Calculated properties

crystal  space group  case  method  surface energy per unit area [J m⁻²]
(110)-oriented InMnTi2 surface  P4/mmm, No. 123  8.5 Å thick film  r2SCAN  1.82